Calculations on a 180° domain wall on the (010) plane of Pca2_1 HfO2 (tetragonal pattern kept, polar layers shifted by half a cell, +1% biaxial strain perpendicular to the polar axis) with r²SCAN+rVV10 yield a mean bond length of Hf (inside a domain) of 2.153 Å, a mean bond length of Hf (at the wall) of 2.189 Å and a mean bond length of Hf (at the moving wall's transition state) of 2.136 Å. Calculations on a 180° domain wall on the (010) plane of Pca2_1 Hf0.5Zr0.5O2 (with the tetragonal pattern kept and the polar layers in register, cations ordered in planes that alternate along c, at +2% biaxial strain across the polar axis) with r²SCAN+rVV10 yield a mean bond length of Hf (inside a domain) of 2.164 Å, a mean bond length of Zr (inside a domain) of 2.180 Å, a mean bond length of Hf (at the wall) of 2.172 Å, a mean bond length of Zr (at the wall) of 2.136 Å, a mean bond length of Hf (at the moving wall's transition state) of 2.226 Å and a mean bond length of Zr (at the moving wall's transition state) of 2.235 Å.